Simulation summary

r2SCAN+U predicts that YNi4In3O14 in R-3m has a total magnetic moment per atom of 0.00 μ_B/atom.